DFT results

GaPtCoTi (I-4m2) / BLYP / near-Fermi-level density of states (DOS, window half-width ≈ 0.2 eV): 0.611 states/eV per atom / average Fermi velocity: 1.875 10⁵ m/s
InPdRuMg (F-43m), -2.4% biaxial strain in the (111) plane / r²SCAN / near-Fermi-level density of states (DOS, window half-width ≈ 0.2 eV): 0.381 states/eV per atom / average Fermi velocity: 6.116 10⁵ m/s / strain energy: 17.77 meV per atom / direction-averaged in-plane stress σip (positive for tension): -7.689 GPa
CoSi2Al6 (P-62m) / PBEsol / near-Fermi-level density of states (DOS, window half-width ≈ 0.2 eV): 0.224 states/eV per atom / G_VRH: 71.95 GPa / Young's modulus E in the Hill approximation: 175.9 GPa / elastic constant C11: 220.3 GPa / elastic constant C12: 69.47 GPa / elastic constant C13: 47.47 GPa
Mo2N (R-3m) / WC / near-Fermi-level density of states (DOS, window half-width ≈ 0.2 eV): 0.573 states/eV per atom / average Fermi velocity: 4.023 10⁵ m/s
NiPt2W (I4/mmm) / PBEsol / near-Fermi-level density of states (DOS, window half-width ≈ 0.2 eV): 0.688 states/eV per atom / average Fermi velocity: 3.488 10⁵ m/s / G_VRH: 129.4 GPa / Young's modulus E in the Hill approximation: 340.5 GPa / elastic constant C11: 403.3 GPa / elastic constant C12: 266.2 GPa
SnMgTe2 (R-3m), at 1.5 GPa / rSCAN / near-Fermi-level density of states (DOS, window half-width ≈ 0.2 eV): 0.020 states/eV per atom
4H-Cu (P63/mmc) / r²SCAN / near-Fermi-level density of states (DOS, window half-width ≈ 0.2 eV): 0.293 states/eV per atom / G_VRH: 54.09 GPa / Young's modulus E in the Hill approximation: 146.0 GPa / ΔE vs. FCC: 3.84 meV per atom / Hill-averaged Poisson ratio: 0.349 / polycrystalline longitudinal elastic wave velocity vl: 5.040 km/s [experimental value: Cu (Fm-3m): longitudinal speed of sound 5.01 km/s (298 K); Cu (fcc, Fm-3m): shear modulus 46 GPa, Young's modulus 129.8 GPa, Poisson's ratio 0.33 (polycrystal)]
A15 GaV3, -3% biaxial strain in the (001) plane / r²SCAN / near-Fermi-level density of states (DOS, window half-width ≈ 0.2 eV): 1.310 states/eV per atom / strain energy: 14.07 meV per atom / direction-averaged in-plane stress σip (positive for tension): -7.275 GPa